Simulation summary

Q: What does harmonic transition-state theory on r2SCAN+rVV10//rev-vdW-DF2 give for the reaction Mo(CH3C(CH2)(CH3)N)((CH3)3CN)Cl2* → Mo((CH3)3CN)Cl2* + CH3C(CH2)(CH3)N* on Mo(110) (remark: the same calculation in rev-vdW-DF2 missed its lab check on barriers; the barrier may be far too high, as the path may not begin at the reactant's lowest pose; further bonds break past the saddle)?
A: The log₁₀ of the forward rate constant kf (s⁻¹) at 200 °C is 4.6, the log₁₀ of the forward rate constant kf (s⁻¹) at 300 °C is 6.0 and the log₁₀ of the forward rate constant kf (s⁻¹) at 400 °C is 7.1.

Task: estimate the harmonic transition-state theory on r2SCAN+rVV10//rev-vdW-DF2 result for the ligand-elimination step Ru(CH2CHCHCH2)* + O* → Ru* + CH2CHCHCH2O* on Ru(0001) (remark: the same calculation in rev-vdW-DF2 missed its lab check on barriers).
Answer: log10 of the forward rate constant in site⁻¹ s⁻¹ at 200 °C and unit coverages -12.1, log10 of the forward rate constant in site⁻¹ s⁻¹ at 300 °C and unit coverages -7.6, log10 of the forward rate constant in site⁻¹ s⁻¹ at 400 °C and unit coverages -4.4 and log10 kb (s⁻¹ per site, unit coverages) at 300 °C 1.8